EtOH adsorbed on fluorinated wurtzite ZnO(0001), with 5.6 bridging F per nm², molecular adsorption, coverage 0.92 nm⁻²
functional: RPBE-D3//r2SCAN+rVV10
remark: not checked against measurements; the slab has an unscreened polarization field; a bond of the surface opens
adsorption energy, defined as E(adsorbate/surface) − E(surface) − E(free adsorbate): -1.31 eV